First-principles data

r2SCAN run on intermetallic PdGa5 [#140] finished: reflectivity (450 nm) = 73 %, reflectivity (550 nm) = 73 %, reflectivity (633 nm) = 71 %, reflectivity (650 nm) = 71 %
r2SCAN run on La4Ni3Ag [Pmm2] finished: reflectivity (450 nm) = 52 %, reflectivity (550 nm) = 54 %, reflectivity (633 nm) = 55 %, reflectivity (650 nm) = 55 %
r2SCAN run on tantalum niobium boride Ta2NbB6 [#191] finished: reflectivity (450 nm) = 67 %, reflectivity (550 nm) = 69 %, reflectivity (633 nm) = 71 %, reflectivity (650 nm) = 71 %
r2SCAN run on intermetallic Pd3PtAu4 [#139] finished: reflectivity (450 nm) = 52 %, reflectivity (550 nm) = 58 %, reflectivity (633 nm) = 63 %, reflectivity (650 nm) = 64 %
r2SCAN run on intermetallic ZrCoPt2 [#123] finished: reflectivity (450 nm) = 59 %, reflectivity (550 nm) = 59 %, reflectivity (633 nm) = 61 %, reflectivity (650 nm) = 60 %
r2SCAN+rVV10 run on barium lanthanum magnesium selenide Ba3La3MgSe8 [#166] finished: reflectivity (450 nm) = 21 %, reflectivity (550 nm) = 16 %, reflectivity (633 nm) = 15 %, reflectivity (650 nm) = 15 %
r2SCAN run on intermetallic HfZn2 [#194] finished: reflectivity (450 nm) = 42 %, reflectivity (550 nm) = 45 %, reflectivity (633 nm) = 49 %, reflectivity (650 nm) = 50 %
r2SCAN+rVV10 run on intermetallic SrZn2Bi2 [#164] finished: reflectivity (450 nm) = 52 %, reflectivity (550 nm) = 46 %, reflectivity (633 nm) = 44 %, reflectivity (650 nm) = 44 %
r2SCAN run on HfVPd6 [P4/mmm] finished: reflectivity (450 nm) = 65 %, reflectivity (550 nm) = 61 %, reflectivity (633 nm) = 60 %, reflectivity (650 nm) = 59 %
r2SCAN run on intermetallic Y2PtAu [#11] finished: reflectivity (450 nm) = 40 %, reflectivity (550 nm) = 43 %, reflectivity (633 nm) = 57 %, reflectivity (650 nm) = 59 %
r2SCAN run on intermetallic Ca2PtZn [#11] finished: reflectivity (450 nm) = 48 %, reflectivity (550 nm) = 51 %, reflectivity (633 nm) = 50 %, reflectivity (650 nm) = 50 %
r2SCAN run on LaB2C [#166] finished: reflectivity (450 nm) = 37 %, reflectivity (550 nm) = 40 %, reflectivity (633 nm) = 41 %, reflectivity (650 nm) = 41 %
r2SCAN run on intermetallic BaPdCuAl [#160] finished: reflectivity (450 nm) = 49 %, reflectivity (550 nm) = 56 %, reflectivity (633 nm) = 62 %, reflectivity (650 nm) = 62 %
r2SCAN run on Zr5Si3B [#193] finished: reflectivity (450 nm) = 49 %, reflectivity (550 nm) = 50 %, reflectivity (633 nm) = 48 %, reflectivity (650 nm) = 47 %
r2SCAN run on YPt6In [P4/mmm] finished: reflectivity (450 nm) = 64 %, reflectivity (550 nm) = 58 %, reflectivity (633 nm) = 56 %, reflectivity (650 nm) = 56 %
r2SCAN run on intermetallic ZrRh4Zn2Al [#123] finished: reflectivity (450 nm) = 50 %, reflectivity (550 nm) = 53 %, reflectivity (633 nm) = 48 %, reflectivity (650 nm) = 48 %